According to RPBE + dilute-defect thermodynamics, a molybdenum interstitial in cubic Mo3Al (space group Pm-3n, #223) (remark: not checked against measurements; may not be converged with the cell's size) has a low-temperature effective formation energy at exact stoichiometry of 7.29 eV.

According to r2SCAN + dilute-defect thermodynamics, an aluminum-on-vanadium antisite in tetragonal vanadium trialuminide (space group I4/mmm, #139) (Strukturbericht D0_22) (remark: not checked against measurements) has a low-temperature effective formation energy at exact stoichiometry of 1.98 eV.

According to r2SCAN + dilute-defect thermodynamics, interstitial Al in Al2Ti (space group Cmmm) (with the a axis shorter than b) (remark: not checked against measurements; a host atom left its site as it relaxed) has a low-temperature effective formation energy at exact stoichiometry of 3.83 eV.

According to r2SCAN + dilute-defect thermodynamics, an yttrium-on-silicon antisite in orthorhombic yttrium monosilicide (space group Cmcm, #63) (remark: not checked against measurements) has a low-temperature effective formation energy at exact stoichiometry of 4.79 eV.

According to PBEsol + dilute-defect thermodynamics, an aluminum-on-lutetium antisite in cubic Al2Lu (space group Fd-3m, #227) (remark: not checked against measurements) has a low-temperature effective formation energy at exact stoichiometry of 1.53 eV.

According to r2SCAN + dilute-defect thermodynamics, interstitial Si in HfSi (space group Pnma) (remark: not checked against measurements) has a low-temperature effective formation energy at exact stoichiometry of 4.93 eV.

According to r2SCAN + dilute-defect thermodynamics, the aluminum vacancy in monoclinic CuAl (space group C2/m, #12) (the 4i Al position whose shortest interatomic distance is 2.43 Å, to Cu, lattice parameter β = 125°) (remark: not checked against measurements) has a low-temperature effective formation energy at exact stoichiometry of 1.44 eV.

At the RPBE + dilute-defect thermodynamics level, Si vacancy in Hf2Si (space group I4/mcm) (remark: not checked against measurements) shows a low-temperature effective formation energy at exact stoichiometry of 2.45 eV.

At the RPBE + dilute-defect thermodynamics level, an aluminum interstitial in cubic purple plague (space group Fm-3m, #225) (remark: not checked against measurements) shows a low-temperature effective formation energy at exact stoichiometry of 1.39 eV.

At the r2SCAN + dilute-defect thermodynamics level, a tungsten-on-aluminum antisite in hexagonal Al5W (space group P6322, #182) (6g Wyckoff site of Al) (remark: not checked against measurements) shows a low-temperature effective formation energy at exact stoichiometry of 2.09 eV.

At the PBEsol + dilute-defect thermodynamics level, a lutetium interstitial in cubic Al3Lu (space group Pm-3m, #221) (with one Al atom displaced off-site) (remark: not checked against measurements) shows a low-temperature effective formation energy at exact stoichiometry of 3.90 eV.

According to r2SCAN + dilute-defect thermodynamics, a silicon-on-titanium antisite in orthorhombic titanium disilicide (space group Fddd, #70) (lattice parameters ordered a < b < c) (remark: not checked against measurements) has a low-temperature effective formation energy at exact stoichiometry of 3.13 eV.